{"formula": "rhombohedral KSr2InBr6", "sg": "R3, rhombohedral", "xc": "r²SCAN+rVV10", "electron DOS effective mass [m_0]": 0.95, "N_C (300 K) [cm^-3]": 2.3e+19, "energy separation to the next conduction band [eV]": 0.89, "hole effective mass [m_0]": 4.8, "DOS effective mass m*_DOS (holes) [m_0]": 5.1, "effective density of states at the valence band edge at 300 K [cm^-3]": 2.9e+20}
{"formula": "tetragonal Ba4Zr3O10", "sg": "I4/mmm, tetragonal", "xc": "r²SCAN", "electron DOS effective mass [m_0]": 0.99, "N_C (300 K) [cm^-3]": 2.5e+19, "energy separation to the next conduction band [eV]": 0.05, "hole effective mass [m_0]": 4.0, "DOS effective mass m*_DOS (holes) [m_0]": 7.4, "effective density of states at the valence band edge at 300 K [cm^-3]": 5e+20}
{"formula": "orthorhombic Ni2MnO2(BO3)", "sg": "Pbam, orthorhombic", "xc": "r²SCAN+U", "electron DOS effective mass [m_0]": 5.7, "N_C (300 K) [cm^-3]": 3.4e+20, "energy separation to the next conduction band of the same spin [eV]": 0.00, "hole effective mass [m_0]": 6.2, "DOS effective mass m*_DOS (holes) [m_0]": 10, "effective density of states at the valence band edge at 300 K [cm^-3]": 8.4e+20}
{"formula": "monoclinic PbMnPuO5", "sg": "C2/c, monoclinic", "xc": "r²SCAN+U", "electron DOS effective mass [m_0]": 4.5, "N_C (300 K) [cm^-3]": 2.4e+20, "energy separation to the next conduction band of the same spin [eV]": 0.02, "ΔE from CBM to opposite-spin CBM [eV]": 0.87, "hole effective mass [m_0]": 3.8, "DOS effective mass m*_DOS (holes) [m_0]": 4.0}
{"formula": "orthorhombic Zr2O(AsO4)2", "sg": "Cmce, orthorhombic", "xc": "r²SCAN", "electron DOS effective mass [m_0]": 1.7, "N_C (300 K) [cm^-3]": 5.7e+19, "energy separation to the next conduction band [eV]": 0.00, "hole effective mass [m_0]": 3.9, "DOS effective mass m*_DOS (holes) [m_0]": 5.8, "effective density of states at the valence band edge at 300 K [cm^-3]": 3.5e+20}
{"formula": "Li4RaAs2", "sg": "R-3m", "xc": "r²SCAN", "electron DOS effective mass [m_0]": 0.98, "N_C (300 K) [cm^-3]": 2.4e+19, "energy separation to the next conduction band [eV]": 1.30, "hole effective mass [m_0]": 0.74, "DOS effective mass m*_DOS (holes) [m_0]": 1.4, "effective density of states at the valence band edge at 300 K [cm^-3]": 4.4e+19}
{"formula": "CuCr2O4H", "sg": "P-6m2", "xc": "r²SCAN+U", "electron DOS effective mass [m_0]": 2.5, "N_C (300 K) [cm^-3]": 9.9e+19, "energy separation to the next conduction band of the same spin [eV]": 0.00, "hole effective mass [m_0]": 3.6, "DOS effective mass m*_DOS (holes) [m_0]": 20, "effective density of states at the valence band edge at 300 K [cm^-3]": 2.3e+21}
{"formula": "monoclinic Bi2MnF8", "sg": "C2/m, monoclinic", "xc": "r²SCAN+U", "electron DOS effective mass [m_0]": 0.87, "N_C (300 K) [cm^-3]": 2e+19, "energy separation to the next conduction band of the same spin [eV]": 0.93, "hole effective mass [m_0]": 9.2, "DOS effective mass m*_DOS (holes) [m_0]": 9.9, "effective density of states at the valence band edge at 300 K [cm^-3]": 7.9e+20}
{"formula": "BaSbO(BO3)", "sg": "Pnma", "xc": "r²SCAN", "electron DOS effective mass [m_0]": 1.5, "N_C (300 K) [cm^-3]": 4.7e+19, "energy separation to the next conduction band [eV]": 0.00, "hole effective mass [m_0]": 2.2, "DOS effective mass m*_DOS (holes) [m_0]": 11, "effective density of states at the valence band edge at 300 K [cm^-3]": 8.7e+20}
{"formula": "trigonal Ca3Al3SbSi2O14", "sg": "P321, trigonal", "xc": "r²SCAN", "electron DOS effective mass [m_0]": 0.52, "N_C (300 K) [cm^-3]": 9.5e+18, "energy separation to the next conduction band [eV]": 2.21, "hole effective mass [m_0]": 7.7, "DOS effective mass m*_DOS (holes) [m_0]": 9.7, "effective density of states at the valence band edge at 300 K [cm^-3]": 7.6e+20}
{"formula": "Mn7(PO4)6", "sg": "P-1", "xc": "r²SCAN+U", "electron DOS effective mass [m_0]": 2.1, "N_C (300 K) [cm^-3]": 7.4e+19, "energy separation to the next conduction band of the same spin [eV]": 0.16, "ΔE from CBM to opposite-spin CBM [eV]": 2.38, "hole effective mass [m_0]": 5.5, "DOS effective mass m*_DOS (holes) [m_0]": 6.0}
{"formula": "monoclinic C15H9ClO", "sg": "P21, monoclinic", "xc": "r²SCAN+rVV10", "electron DOS effective mass [m_0]": 5.2, "N_C (300 K) [cm^-3]": 3e+20, "energy separation to the next conduction band [eV]": 0.00, "hole effective mass [m_0]": 5.0, "DOS effective mass m*_DOS (holes) [m_0]": 8.8, "effective density of states at the valence band edge at 300 K [cm^-3]": 6.5e+20}
{"formula": "orthorhombic NaCdP", "sg": "Pnma, orthorhombic", "xc": "r²SCAN", "electron DOS effective mass [m_0]": 0.077, "N_C (300 K) [cm^-3]": 5.4e+17, "energy separation to the next conduction band [eV]": 0.42, "hole effective mass [m_0]": 0.61, "DOS effective mass m*_DOS (holes) [m_0]": 1.0, "effective density of states at the valence band edge at 300 K [cm^-3]": 2.6e+19}
{"formula": "monoclinic Cs2TcI4Br2", "sg": "C2/m, monoclinic", "xc": "r²SCAN+rVV10", "electron DOS effective mass [m_0]": 5.0, "N_C (300 K) [cm^-3]": 2.8e+20, "energy separation to the next conduction band of the same spin [eV]": 0.01, "hole effective mass [m_0]": 1.1, "DOS effective mass m*_DOS (holes) [m_0]": 2.2, "effective density of states at the valence band edge at 300 K [cm^-3]": 8.3e+19}
{"formula": "monoclinic TlLaP2Se6", "sg": "P21/c, monoclinic", "xc": "r²SCAN+rVV10", "electron DOS effective mass [m_0]": 3.7, "N_C (300 K) [cm^-3]": 1.8e+20, "energy separation to the next conduction band [eV]": 0.00, "hole effective mass [m_0]": 1.8, "DOS effective mass m*_DOS (holes) [m_0]": 2.4, "effective density of states at the valence band edge at 300 K [cm^-3]": 9.5e+19}
{"formula": "monoclinic Na2PaUO6", "sg": "P21/c, monoclinic", "xc": "r²SCAN", "electron DOS effective mass [m_0]": 6.9, "N_C (300 K) [cm^-3]": 4.5e+20, "energy separation to the next conduction band of the same spin [eV]": 0.00, "ΔE from CBM to opposite-spin CBM [eV]": 0.07, "DOS effective mass m*_DOS (holes) [m_0]": 33, "effective density of states at the valence band edge at 300 K [cm^-3]": 4.8e+21}
{"formula": "K3O(NO2)", "sg": "I4cm", "xc": "r²SCAN", "electron DOS effective mass [m_0]": 16, "N_C (300 K) [cm^-3]": 1.5e+21, "energy separation to the next conduction band [eV]": 0.00, "hole effective mass [m_0]": 2.1, "DOS effective mass m*_DOS (holes) [m_0]": 3.7, "effective density of states at the valence band edge at 300 K [cm^-3]": 1.8e+20}
{"formula": "monoclinic Sr5PbTe6", "sg": "C2/m, monoclinic", "xc": "r²SCAN+rVV10", "electron DOS effective mass [m_0]": 0.94, "N_C (300 K) [cm^-3]": 2.3e+19, "energy separation to the next conduction band [eV]": 0.40, "hole effective mass [m_0]": 1.1, "DOS effective mass m*_DOS (holes) [m_0]": 1.7, "effective density of states at the valence band edge at 300 K [cm^-3]": 5.7e+19}
{"formula": "tetragonal RbKUO4", "sg": "I4mm, tetragonal", "xc": "r²SCAN", "electron DOS effective mass [m_0]": 35, "N_C (300 K) [cm^-3]": 5.3e+21, "energy separation to the next conduction band [eV]": 0.10, "hole effective mass [m_0]": 4.2, "DOS effective mass m*_DOS (holes) [m_0]": 3.8, "effective density of states at the valence band edge at 300 K [cm^-3]": 1.9e+20}
{"formula": "orthorhombic Rb2PdBr3F", "sg": "Amm2, orthorhombic", "xc": "r²SCAN+rVV10", "electron DOS effective mass [m_0]": 1.3, "N_C (300 K) [cm^-3]": 3.9e+19, "energy separation to the next conduction band [eV]": 3.74, "hole effective mass [m_0]": 4.0, "DOS effective mass m*_DOS (holes) [m_0]": 5.7, "effective density of states at the valence band edge at 300 K [cm^-3]": 3.4e+20}
{"formula": "C13H13N5S", "sg": "P-1", "xc": "r²SCAN+rVV10", "electron DOS effective mass [m_0]": 12, "N_C (300 K) [cm^-3]": 1e+21, "energy separation to the next conduction band [eV]": 0.06, "hole effective mass [m_0]": 14, "DOS effective mass m*_DOS (holes) [m_0]": 11, "effective density of states at the valence band edge at 300 K [cm^-3]": 8.7e+20}
{"formula": "AgVSe2", "sg": "Pbcm", "xc": "r²SCAN", "electron DOS effective mass [m_0]": 3.2, "N_C (300 K) [cm^-3]": 1.5e+20, "energy separation to the next conduction band of the same spin [eV]": 0.00, "hole effective mass [m_0]": 3.5, "DOS effective mass m*_DOS (holes) [m_0]": 5.9, "effective density of states at the valence band edge at 300 K [cm^-3]": 3.6e+20}
{"formula": "triclinic C20H12Cl2N2Pd", "sg": "P-1, triclinic", "xc": "r²SCAN+rVV10", "electron DOS effective mass [m_0]": 2.7, "N_C (300 K) [cm^-3]": 1.1e+20, "energy separation to the next conduction band [eV]": 0.05, "hole effective mass [m_0]": 14, "DOS effective mass m*_DOS (holes) [m_0]": 7.2, "effective density of states at the valence band edge at 300 K [cm^-3]": 4.8e+20}
{"formula": "monoclinic Na2ZnPtO4", "sg": "P2/m, monoclinic", "xc": "r²SCAN", "electron DOS effective mass [m_0]": 1.5, "N_C (300 K) [cm^-3]": 4.7e+19, "energy separation to the next conduction band [eV]": 1.07, "hole effective mass [m_0]": 1.5, "DOS effective mass m*_DOS (holes) [m_0]": 3.2, "effective density of states at the valence band edge at 300 K [cm^-3]": 1.5e+20}